m-zirconium oxide, Nᵢ defect, charge 0, spin 1/2, about C1 symmetry, nucleus: Zr with 7 O at 2.08 to 2.32 Å and 1 N at 2.22 Å, 2.22 Å from the atom with the most spin
functional: DD-PBE0 on HSE06 geometries
remark: this charge is never the stable one
⁹¹Zr quadrupole coupling constant C_Q: 28.8 MHz
local spin population from Voronoi analysis: -0.009 electrons